Computed values

Task: estimate the RPBE on r2SCAN+rVV10 geometries result for a shorted capacitor of polar (Pca21) ZrO2 (001) between Mo(110) electrodes (8 cation planes thick, bcc Mo strained to fit the film, abrupt single-domain model, polarization counted from cubic fluorite, with 1/2 O added and 1/2 H added for each outermost cation at its top interface, polarized away from the top interface) (remark: not checked against measurements; includes any change in the interface's reconstruction).
Answer: interface hydroxylation energy per OH relative to the stoichiometric interface, from O$_{2}$ and H$_{2}$ at 0 K, uncorrected -3.64 eV per OH added

Task: estimate the B2GP-PLYP-D3(BJ)//ωB97X-D3(BJ) result for the gas-phase EI fragmentation pathway Cr(CO)$_{4}$(NH$_{3}$) + e⁻ → [Cr(CO)$_{3}$(NH$_{3}$)]⁺ + CO + 2e⁻ (remark: not checked against measurements; a ground state's spin is unsure).
Answer: reaction threshold energy from thermochemistry at 0 K 8.90 eV

Task: estimate the HSE06 on r2SCAN geometries result for AlP (F-43m) with Ge on 3.12% of the P sites (7.6×10²⁰ cm⁻³) (periodic array of neutral dopants, at the undoped r2SCAN lattice, site symmetry -43m, no spin-orbit coupling) (remark: not checked against measurements).
Answer: calculated energy gap of the pure host crystal 2.285 eV

Q: What does finite-field PBEsol give for those unreacted Si-H bonds that were held in place (3 per cell) around the step Si-H* + MoO2Cl2 → Si-MoO2Cl* + HCl on H/Si$_{0.5}$Ge$_{0.5}$(100)-(2×1) with two H per dimer (one on each atom) (lateral cell size 1.2 nm²) (remark: not checked against measurements; one random arrangement of the alloy; each bond is taken as a local mode)?
A: The total IR absorption intensity of these bonds' stretches in the step's initial state (E-field along the surface normal) is 40 km/mol.

Task: estimate the LAK on r2SCAN geometries result for an O atom (bonded to 2 Ga and 1 Zn; 4.00 Å from the defect) at an O vacancy (charge +2; the missing O was bonded to 2 In and 2 Zn; nearest metals Zn at 2.1 Å, In at 2.3 Å, In at 2.3 Å, Zn at 2.4 Å and Zn at 3.5 Å) in amorphous oxide with a metal composition of In:Ga:Zn = 2:1:3 (remark: such values missed their lab check; a learned potential made the glass).
Answer: NQCC C_Q for ¹⁷O 4.61 MHz

Task: estimate the r2SCAN meta-GGA result for Ga impurity at the Σ9 (114)[1-10] symmetric tilt grain boundary in body-centered cubic Mo (1 solute atom per 0.84 nm²) (remark: not checked against measurements).
Answer: E$_{seg}$^FS (substitutional site in bulk Mo → as-cleaved surface site, negative = bound) -1.81 eV

Q: What does HSE06 on r2SCAN geometries give for an In atom (with a share of the trapped electrons; neighbours O at 2.14, 2.22, 2.23 and 2.31 Å; nearest metal Ga at 2.74 Å; 2.18 Å from the defect) at an O vacancy (charge 0; the missing O was bonded to 1 In and 2 Ga; nearest metals Ga at 1.6 Å, Ga at 2.1 Å, In at 2.2 Å, Ga at 3.0 Å and Ga at 3.3 Å) in amorphous indium-gallium oxide (1:5 In:Ga) (remark: such values missed their lab check, which had only other elements; a learned potential made the glass)?
A: The C_Q(¹¹⁵In) is -322 MHz and the quadrupolar asymmetry is 0.27.

Q: What does HSE06 hybrid DFT give for O-site N near the a-Al$_{2}$O$_{3}$/a-InGaZnO$_{4}$ interface (at a depth of 6.6 Å in amorphous InGaZnO$_{4}$ from interface 2, with 2 Ga, 1 In and 1 Zn nearest neighbors) (remark: one site in one model; a metastable level; the glass itself may hold the carrier; includes a wider rearrangement of the stack; not converged with the cell's size; an unsure charge correction; its depth differs with its charge; this method missed its lab check)?
A: The ε(+2/+1) − E$_{VBM}$, a-Al$_{2}$O$_{3}$ is 1.86 eV and the CTL (+2/+1) depth below the a-Al$_{2}$O$_{3}$ CBM is 3.57 eV.

Q: What does rev-vdW-DF2 give for HCO* on Ru(0001) at an acac precoverage of 2.5 nm⁻² (1.59 nm² cell, acac: acetylacetonate) (remark: this method missed its lab check on clean surfaces; an adsorbed state may be short-lived; the clean surface's cell may differ in width)?
A: The shift in adsorption energy vs. the clean surface (positive if weaker) is 0.03 eV.

Task: estimate the LAK on r2SCAN geometries result for a Ga atom (bonded to 4 O; 3.36 Å from the defect) at an O vacancy holding one H (charge +1; as H on metal; the missing O was bonded to 2 Ga and 1 Zn; nearest metals Ga at 1.8 Å, Ga at 1.8 Å, Zn at 2.6 Å, Zn at 3.2 Å and Ga at 3.4 Å) in amorphous oxide with a metal composition of In:Ga:Zn = 1:3:6 (remark: such values missed their lab check; a learned potential made the glass).
Answer: ⁷¹Ga quadrupole coupling constant (C_Q) 10.0 MHz

Task: estimate the BEEF-vdW on rev-vdW-DF2 geometries result for an ordered monolayer of the aminosilane C10H17NSi (O-H* + R-SiMe2(NMe2) → O-SiMe2R* + HNMe2, R = phenyl) on ZrO$_{2}$(-111) (monoclinic), hydroxylated, 4.5 bridging OH·nm⁻² (2.25 molecules/nm², 1 per cell) (remark: this kind of calculation missed its lab check; such changes were mostly too negative).
Answer: change in work function after coating, taken as the vacuum-level step with band bending neglected -0.45 eV

Task: estimate the RPBE//rev-vdW-DF2 result for the reaction Ir(cod)Cp(g) + 69/2 O3(g) → Ir(s) + 13 CO2(g) + 69/2 O2(g) + 17/2 H2O(g) (cod: 1,5-cyclooctadiene) (remark: this method missed its lab check, putting depositions too far uphill).
Answer: electronic energy change of the reaction, ΔE -122.45 eV, Gibbs free energy of reaction at 200 °C and 1 bar partial pressure of each gas -136.29 eV, Gibbs free energy of reaction at 300 °C and 1 bar partial pressure of each gas -139.31 eV and Gibbs free energy of reaction at 400 °C and 1 bar partial pressure of each gas -142.24 eV

Task: estimate the r2SCAN meta-GGA result for Be on Ga's site next to Sn on Ga's site in wurtzite GaN (P63mc) (charge 0).
Answer: Bader charge of one Ga atom 3.9 Å from the defect center 1.60 e, mean QTAIM charge q(Ga) of 2 atoms 4.1 Å from the centre of the defect 1.61 e, mean QTAIM charge q(Ga) of 2 atoms 4.5 Å from the centre of the defect 1.61 e, Bader charge of one N atom 4.6 Å from the defect center -1.61 e and Bader charge of one Ga atom 4.7 Å from the defect center 1.61 e

Q: What does RPBE//rev-vdW-DF2 give for the elementary step *AlH(N(CH$_{3}$)$_{3}$) → *AlH + *N(CH$_{3}$)$_{3}$ on the Al termination of Ni$_{2}$Al$_{3}$(10-11)?
A: The forward activation barrier from the adsorbed reactant is 0.60 eV.

Task: estimate the result of a collision-limit estimate on ωB97M(2)//PBE0-D3(BJ) for the gas-phase reaction W(CO)5(PF3) → W(CO)5 + PF3 (remark: not checked against measurements).
Answer: log10 of the upper-bound first-order rate constant (s⁻¹) in the high-pressure limit at 200 °C -2.4, log10 of the upper-bound first-order rate constant (s⁻¹) in the high-pressure limit at 300 °C 1.3 and log10 of the upper-bound first-order rate constant (s⁻¹) in the high-pressure limit at 400 °C 3.9

Task: estimate the PBE0-D3(BJ)/SMD//B3LYP-D4 with 12 explicit outer waters result for the aqueous equilibrium [Ce(H2O)9]⁴⁺ + C6H5O7³⁻ ⇌ [Ce(C6H5O7)(H2O)5]⁺ + 4 H2O (ligand, in any protonation state: citrate) (remark: the same calculation in ωB97M-V/SMD missed its lab check; the method's mean absolute error on like measurements is 3.3 log units).
Answer: lg K for complex formation at 25 °C 28.7

Q: What does r2SCAN ΔSCF on r2SCAN+rVV10 geometries give for a C atom (in C4H12NSi; bonded to N and 3 C) of the adsorbed product of the step O-H* + SiH2(NHtBu)2 → O-SiH2(NHtBu)* + tBuNH2 on silanol-terminated SiO$_{2}$ (α-cristobalite, (101) face) with 4.9 single ≡Si–OH sites per nm² (adsorbed at a surface density of 0.61 × 10¹⁴ per cm²) (remark: not checked against measurements; the product may have lower forms)?
A: The core-level C 1s binding-energy shift (relative to C bonded to N and 3 C in gaseous SiH2(NHtBu)2) is 0.26 eV.

Q: What does r2SCAN+rVV10 on rescaled r2SCAN geometries give for interstitial Cl in HfB2 (P6/mmm) (another low site, Cl next to 1 B and 3 Hf, 1.28 Å from the nearest ideal B site) (remark: not checked against measurements)?
A: The relative energy E$_{rel}$ with respect to the site most favoured by r2SCAN (Cl with 2 neighbouring B, no zero-point correction) is 0.20 eV.

Task: estimate the harmonic transition-state theory on RPBE//rev-vdW-DF2 result for *Ta(CH$_{3}$)$_{3}$Cl$_{2}$ decomposition to *Ta(CH$_{3}$)$_{2}$Cl$_{2}$ + *CH$_{3}$ over the Si-terminated (10-12) facet of TaSi$_{2}$ already covered by 7.9 Cl adatoms per nm² (simulation cell of 1.53 nm² in the surface plane) (remark: the surface itself rearranges; the layer rearranges into a lower form than its reference; counts from the reactant's rearranged layer; the top may be too high, as its layer is in a higher form than the reactant's; may include a further rebuilding of the surface; DFT didn't follow the whole path; may be too fast, as any rise to the separated fragments isn't counted; the reactant is unbound in this method, so this means little).
Answer: 200 °C forward rate constant, log10(k/s⁻¹) -4.6, 300 °C forward rate constant, log10(k/s⁻¹) -1.9 and 400 °C forward rate constant, log10(k/s⁻¹) 0.0

Task: estimate the HSE06 hybrid DFT result for Si on P's site in GaAl3P4 (P-43m) (an ordered alloy, with the pure elements as reservoirs) (remark: not checked against measurements).
Answer: defect formation energy E^f for a mid-gap Fermi level 2.40 eV, most stable charge state with the Fermi level at midgap -1 e, formation energy at the VBM for charge state +1 2.74 eV, formation energy at the VBM for charge state 0 2.91 eV and formation energy at the VBM for charge state -1 3.56 eV

Task: estimate the PBEsol on r2SCAN+rVV10 geometries result for a perovskite BaTiO$_{3}$ supercell of 8 formula units with 1 Ba replaced by Bi and another 1 by Li (lowest-energy configuration found, zero stress, space group P4mm, pseudocubic axes with a ≤ b ≤ c) (remark: not checked against measurements).
Answer: mean Born dynamical charge of bismuth in the a direction 4.85 e, mean Born charge of bismuth in the b direction 4.85 e, mean Bi Born charge Z* parallel to the c axis 3.56 e, mean Born dynamical charge of titanium in the a direction 6.50 e, mean Born charge of titanium in the b direction 6.50 e and mean Ti Born charge Z* parallel to the c axis 5.10 e

Q: What does optB88-vdW//rev-vdW-DF2 give for CH$_{3}$CH$_{2}$OH* on Rh(111) at an acac precoverage of 1.9 nm⁻² (1.57 nm² cell, acac: acetylacetonate) (remark: the same calculation in rev-vdW-DF2 missed its lab check on clean surfaces)?
A: The energy of adsorption (negative = exothermic) is -1.01 eV.

Q: What does optB88-vdW//rev-vdW-DF2 give for the reaction SiClN(CH3)2* → SiN(CH3)2* + Cl* on Co/Si-terminated CoSi2(110) (remark: the same calculation in rev-vdW-DF2 missed its lab check)?
A: The forward activation barrier from the adsorbed reactant is 0.38 eV.

Task: estimate the RPBE//r2SCAN+rVV10 result for the reaction Sb(CH3)3(g) → Sb(CH3)2* + CH3* (dissociative adsorption; Sb(CH3)2 goes to the As atom and CH3 to the Ga atom) at two bonded surface atoms (bare Ga and bare As) on clean GaAs(110) (1.35 nm² cell) (remark: r2SCAN+rVV10 missed its lab check on barriers; a higher saddle may lie on the way).
Answer: surface reaction barrier from the adsorbed reactant, E$_{act}$ 1.74 eV, transition-state energy relative to the separated reactants 1.60 eV and barrier for the reverse reaction 1.73 eV